{"compound": "PbF2", "space_group": "P4/nmm", "method": "HSE", "computed band gap Eg [eV]": 5.34, "lab value": "PbF2 (CaF2 type, Fm-3m): band gap 5.0 eV (approximate)"}
{"compound": "Ta₂Se₅", "space_group": "Pmmn, No. 59", "system": "(001) in-plane biaxial strain of -3%", "method": "HSE06+D3", "computed band gap Eg [eV]": 1.14}
{"compound": "KAgO2", "space_group": "Pmmm", "method": "HSE", "computed band gap Eg [eV]": 2.34}
{"compound": "AlNiFe₂C", "space_group": "P4/mmm, No. 123", "method": "HSE", "computed band gap Eg [eV]": 0.00}
{"compound": "CuLaCa₂Se₄", "space_group": "Cmmm, No. 65", "method": "GGA-PBEsol", "computed band gap Eg [eV]": 0.82}
{"compound": "RhNiKCl₆", "space_group": "P3̄1c, No. 163", "method": "N12-SX", "computed band gap Eg [eV]": 3.76}
{"compound": "Ge3S4Te2", "space_group": "C2/m", "method": "HSE06+D3(BJ)", "computed band gap Eg [eV]": 0.00}
{"compound": "antiperovskite SnCa₃O", "system": "uniaxial strain ∥ [111]: +1.5%, transverse dimensions constant", "method": "HSE12s", "remark": "doubtful", "computed band gap Eg [eV]": 0.42}
{"compound": "vacancy-ordered double perovskite Rb₂SeBr₆", "space_group": "Fm3̄m, No. 225", "system": "P = 2 GPa", "method": "r²SCAN", "computed band gap Eg [eV]": 1.76}
{"compound": "C6H10ClNPbS2", "space_group": "P-1", "method": "HSE06+D3", "computed band gap Eg [eV]": 4.17}
{"compound": "Mn₅Fe", "space_group": "P4/mmm, No. 123", "method": "GGA-PBEsol", "remark": "doubtful", "computed band gap Eg [eV]": 0.00}
{"compound": "C₆HF₅O", "space_group": "Cc, No. 9", "system": "uniaxially strained by -2% along [100]", "method": "DFT-LDA", "computed band gap Eg [eV]": 3.54}